First-principles data

At the r2SCAN+D4 level, AlGeSe (R-3m) shows an E_form of -0.58 eV/atom. At the r2SCAN level, Hf4BN2 (Cmcm) (species: O2) shows an energy liberated on incorporation of O2 of 11.25 eV per molecule and a first-step gravimetric O2 capacity of 2.1 %. According to r2SCAN, InNi2La2 (Pbam) has a shear modulus G of 26 GPa and a tensile modulus of 68 GPa. According to r2SCAN+rVV10, La3AsO (Pm-3m) has a compression modulus of 85 GPa.